* 4H-SiC (#186), vanadium at the Si position paired with B at the C position, 4H host, -1 charge state, spin-1/2 center at quasi-cubic C and Si sites, symmetry close to Cs: HSE06 hybrid DFT (remark: a mean over unlike nuclei or directions; sensitive to the k-mesh) total spin population on the B atoms -0.04 electrons, total spin population on the C atoms -0.03 electrons, total spin population on the Si atoms 0.06 electrons, total spin population on the V atoms 1.01 electrons
* BN (F-43m), Zn on B's site, charge +1, spin 1, about C3v symmetry: r2SCAN on HSE06 geometries total spin population on the B atoms -0.03 electrons, total spin population on the N atoms 1.89 electrons, total spin population on the Zn atoms 0.14 electrons